β-Si3N4(0001) bearing 6.0 NH2 groups and 6.0 NH groups per nm², reaction N-H* + SbCl3 → N-SbCl2* + HCl (first ligand exchange), A = 1.50 nm² per surface cell
functional: r2SCAN+rVV10
length of the new Sb-N bond in the product: 2.00 Å